MACE-MPA-0 (machine-learned potential) predicts that orthorhombic Zr2Ta2CoIrSi4 (C222, orthorhombic) (remark: doubtful: the cell and its end members may not have kept one structure) has a ΔE_mix vs. I-4m2 ZrTaCoSi2 and I-4m2 ZrTaIrSi2 of 0.704 meV atom⁻¹.